First-principles data

* AlBiS$_{2}$ (space group No. 13): r2SCAN lattice constant a 8.429 Å, unit-cell parameter b 3.518 Å, c 6.119 Å, ρ 5.654 g cm⁻³, average nearest-neighbor distance ⟨d$_{NN}$⟩ 2.504 Å, angle between the a and c axes of the conventional cell 103.7 deg
* VHf$_{4}$TaC$_{6}$ (space group No. 1), neutral vanadium-on-hafnium antisite defect (site 3 of 4), calculated in a cell of 36 atoms: HSE06 density of states N(E) averaged over approximately E$_{F}$ ± 0.4 eV 0.246 states/eV per atom
* Y$_{6}$MoSb$_{2}$ (space group No. 189): PET-MAD-S 1.6 (machine-learned potential) formation enthalpy -0.67 eV per atom
* Ba$_{8}$Sr$_{6}$Ir (space group No. 148), $\mathrm{K_{Ba}}$ (12-fold site), site fraction 1/16: OFR2 (remark: doubtful: it includes the strain energy of another functional's geometry) substitution energy E$_{sub}$ 0.23 eV
* Mg$_{2}$Ir$_{2}$Ga (space group No. 127), neutral $\mathrm{Ga_{Mg}}$, calculated in a cell of 40 atoms: vdW-DF-C09 density of states N(E) averaged over approximately E$_{F}$ ± 0.4 eV 0.264 states/eV per atom
* CdAlAsSe (space group No. 160), (11$\bar{2}$0) slab, 8.2 Å thick film: PBEsol ionisation energy 5.63 eV
* Ag2CdSnSe4 (space group I-42m), P substituting for Se, 1 in 20: HSE06 (remark: doubtful) computed widest band gap in the vicinity of the Fermi level 0.644 eV, computed gap between the highest occupied and lowest unoccupied levels 0.644 eV
* RuFe$_{2}$Al$_{3}$ (space group No. 123), (110) slab, 8.2 Å thick film: r2SCAN total magnetic moment per atom 0.73 μ_B/atom
* CdSn$_{4}$Se$_{5}$ (space group No. 87), (100) slab, 9.3 Å thick film: r2SCAN+SOC (remark: doubtful: it includes the strain energy of another functional's geometry) surface energy σ 0.25 J m-2
* Pu2Pt2In (space group P4/mbm): HSE03 (remark: not the ground state) total magnetic moment per atom 2.07 μ_B/atom
* LaBiRu2O6 (space group R3), neutral Ru vacancy (site 2 of 2), 30-atom cell: TM (remark: doubtful: the average over energy may be far from the value at the Fermi level itself, and can even change the other way) density of states N(E) averaged over approximately E$_{F}$ ± 0.4 eV 0.713 states/eV per atom
* In2STe2 (space group Imm2): PET-OMAD-S (machine-learned potential) atomic volume 31.7 Å^3/atom